## Ni6Fe4CoPt (space group P1, triclinic)
BEEF-vdW results
magnetization M: 1.39 Bohr magnetons per atom

## KH2MnPO5 (space group Pmn21), (100) surface, 8.5 Å film
HSE results
remark: not the ground state
magnetization M: 0.50 Bohr magnetons per atom

## Co2PtNi2Al5, (101) slab, around 8 Å in thickness, indices relative to the ordered structure's axes, outermost Al exchanged for Si
r²SCAN results
magnetization M: 0.23 Bohr magnetons per atom

## MoCr (space group Cmmm, orthorhombic), (010)-oriented surface, 6.4 Å slab
GGA-PBEsol results
remark: doubtful
magnetization M: 0.25 Bohr magnetons per atom